First-principles data

| formula | symmetry | method | result |
|---|---|---|---|
| SrCaFe$_{2}$O$_{5}$ | Pna2$_{1}$ | r²SCAN+U shifted to the HSE06 gap | refractive index extrapolated to infinite wavelength 2.03; optical dielectric constant 4.13; refractive index at a wavelength of 589 nm 2.11; optical anisotropy Δn in the long-wavelength limit 0.037; optical anisotropy Δn (589 nm) 0.041; Abbe value 18 |
| LaIrIn | P$\bar{6}$2m | r2SCAN | absorption cross section per unit volume of a small sphere in water from 400 to 700 nm 15 μm²/μm³; absorption cross section per unit volume of a small sphere in water from 700 to 1350 nm 6.0 μm²/μm³ |